Simulation summary

formula; space group; method; average volume per atom [Å^3/atom]
Ga₅InP₆; #156; GFN1-xTB (tight binding); 22.9